DFT results

At the GGA-PBEsol level, Ir4Cu3 (R3, #146) (pressure: 10 GPa) shows an electronic density of states near the Fermi level (within about 0.2 eV) of 0.921 states/eV per atom.